Crystal; Symmetry; System; Method; Remark; Result
tetragonal Ga2SiSe; I-42d, No. 122; +1% isotropic strain within the (100) plane; PBEsol; doubtful; "mean electronic relative permittivity 13.37; long-wavelength refractive index (mean over directions) 3.656"
tetragonal Ti6Ga2C; P4/mmm, No. 123; uniaxial [001] strain of -1%; HSE06; -; "density of states within about 0.2 eV of the Fermi level 0.637 states/eV per atom; energy relative to the unstrained cell 0.812 meV/atom; uniaxial stress, positive in tension -1.687 GPa"